Calculated properties

transition-state theory on HSE06-D3(BJ)//r²SCAN+rVV10 run on a-SiO2 with an OH site density of 4.1 sites/nm², reaction Ru(chd)(CO)3 → Ru(chd)(CO)2* + CO (Ru(chd)(CO)3 = tricarbonyl(1,3-cyclohexadiene)ruthenium), 1.45 nm² supercell, gas pressure 10 Pa (remark: r2SCAN+rVV10 missed its lab check on sticking probabilities; a lower path may exist; one patch of a glass that a learned potential made; the slab has a lower form; with estimated vibrations) finished: log10 of the net rate per site in s⁻¹ at 150 °C, for this reaction in the absence of competing ones = -10.4, log10 of the net rate per site in s⁻¹ at 250 °C, for this reaction in the absence of competing ones = -8.5, log10 of the net rate per site in s⁻¹ at 350 °C, for this reaction in the absence of competing ones = -7.2, log10 of the net rate per site in s⁻¹ at 450 °C, for this reaction in the absence of competing ones = -6.2
r²SCAN run on additional F atom in a-WSi2, in one simulation cell, at the highest saddle point of the most favorable long-range diffusion path, 1.69, 2.31 and 2.60 Å from neighboring Si atoms, excluding zero-point energy (remark: not checked against measurements; for H in metallic glasses such barriers are mostly above the measured ones; a learned potential made the glass) finished: per-atom permeation barrier relative to gaseous F2 = -0.56 eV, diffusivity activation energy (Ea) = 2.24 eV